Calculated properties

Compound & Symmetry & System & Method & Calculated minimum direct band gap [eV] \\
\hline
In2GaAlO6 & P-6m2 & +1% biaxial strain in the (0001) plane, other dimensions held & HSE06@PBE & 3.592 \\
ordered AlTe$_{0.5}$Se$_{0.25}$S$_{0.25}$ & P3m1 & at the lattice parameters of Ga$_4$Te$_2$SeS & PBE+D3 & 0.846 \\
Rb$_4$PtPdC$_4$ & P-3m1 & (0001) biaxial strain, ε$_∥$ = +3%, ε$_⊥$ = 0 & PBEsol & 1.193 \\
Zn3SSe2 & P3m1 & -0.5% uniaxial strain along [1-100] & GW (G0W0@PBE) & 2.373 \\